Formula & Symmetry & Method & Computed widest gap near the Fermi level [eV] & Computed gap between filled and empty levels [eV] \\
\hline
AsBiSr$_{2}$Zn & P-1 & N12-SX & 0.539 & 0.539 \\